DFT results

DFT-HSE06 predicts that the Al–Al complex (Al_{Si}–Al_{Si}) in 4H-SiC (4H polytype, charge -1, spin 1/2, on the hexagonal site of Si and the hexagonal site of Si, about Cs symmetry, nucleus: Si with 4 C at 1.85 to 1.90 Å, 3.57 Å from the atom with the most spin, mean of 4 alike) has a net unpaired spin inside the atomic Voronoi polyhedron of -0.002 electrons, a net s-electron spin within the atom's projector augmented-wave sphere of -0.001 electrons, a PAW-sphere p spin population of the atom of -0.003 electrons and a d-projected spin magnetization within the atom's PAW sphere of 0.002 electrons.
DFT-HSE06 predicts that the Si–In complex (Si_{Hf}–In_{Hf}) in monoclinic HfO2 (#14) (charge 0, spin 1/2, about C1 symmetry, nucleus: Hf with 7 O at 2.05 to 2.23 Å, 3.1 Å from the atom with the most spin) (remark: a lower, rearranged state exists) has a net unpaired spin inside the atomic Voronoi polyhedron of -0.004 electrons and a d-projected spin magnetization within the atom's PAW sphere of -0.004 electrons.